Calculated properties

B3LYP-D4/C-PCM with no outer waters run on monoanion [Sc(SO4)2(H2O)4]⁻ in water solution, pentagonal bipyramidal, singlet, ligand bound by 3 sulfuryl O; ligand, in any protonation state: sulfate finished: maximum harmonic frequency ω_max = 3841 cm⁻¹
B3LYP-D4/C-PCM with no outer waters run on [Zn(C6H8N3O2)(H2O)3]⁺ dissolved in water, octahedral, singlet, ligand bound by 1 amine N, 1 carboxyl O and 1 ring N, protonated at ring N; ligand, in any protonation state: L-histidinate finished: maximum harmonic frequency ω_max = 3830 cm⁻¹
B3LYP-D4/C-PCM with no outer waters run on uncharged aqueous species [ReO3(C2H4O2)(OH)], distorted trigonal bipyramidal, singlet, ligand bound by 1 carboxyl O, protonated at carboxyl O; ligand, in any protonation state: acetate finished: maximum harmonic frequency ω_max = 3686 cm⁻¹
B3LYP-D4/C-PCM with no outer waters run on monoanion [Ag(C2H4NO2)(OH)]⁻ in water solution, linear, singlet, ligand bound by 1 amine N; ligand, in any protonation state: glycinate finished: maximum harmonic frequency ω_max = 3800 cm⁻¹
B3LYP-D4/C-PCM with no outer waters run on [Pb(SO4)2(H2O)3]²⁻ dissolved in water, roughly square pyramidal, singlet, ligand bound by 2 sulfuryl O; ligand, in any protonation state: sulfate finished: maximum harmonic frequency ω_max = 3806 cm⁻¹
B3LYP-D4/C-PCM with no outer waters run on [Ag(C3H4N2)2]⁺ dissolved in water, linear, singlet, ligand bound by 2 ring N, protonated at ring N ×2; ligand, in any protonation state: imidazole finished: maximum harmonic frequency ω_max = 3595 cm⁻¹
B3LYP-D4/C-PCM with no outer waters run on [Pb(C6H4O2)2]²⁻ dissolved in water, distorted seesaw, singlet, ligand bound by 4 phenolic O; ligand, in any protonation state: catecholate finished: maximum harmonic frequency ω_max = 3178 cm⁻¹
B3LYP-D4/C-PCM with no outer waters run on monoanion [TeF2(OH)3]⁻ in water solution, singlet complex with a distorted square-pyramidal structure finished: maximum harmonic frequency ω_max = 3754 cm⁻¹
B3LYP-D4/C-PCM with no outer waters run on [TiF2(OH)3(H2O)]²⁻ dissolved in water, octahedral, S = 1/2 finished: maximum harmonic frequency ω_max = 3842 cm⁻¹
B3LYP-D4/C-PCM with no outer waters run on [La(C2H3O2)2(H2O)5]⁺ dissolved in water, distorted capped square antiprismatic, singlet, ligand bound by 4 carboxyl O; ligand, in any protonation state: acetate finished: maximum harmonic frequency ω_max = 3839 cm⁻¹
B3LYP-D4/C-PCM with no outer waters run on Ir(C3H4N2)(OH)(H2O)4²⁺ (aq), octahedral, singlet, ligand bound by 1 ring N, protonated at ring N; ligand, in any protonation state: pyrazole finished: maximum harmonic frequency ω_max = 3784 cm⁻¹
B3LYP-D4/C-PCM with no outer waters run on uncharged aqueous species [Hf(C3H6NO3)(OH)3(H2O)], distorted octahedral, singlet, ligand bound by 1 alcohol O and 1 carboxyl O, protonated at amine N; ligand, in any protonation state: L-serinate finished: maximum harmonic frequency ω_max = 3857 cm⁻¹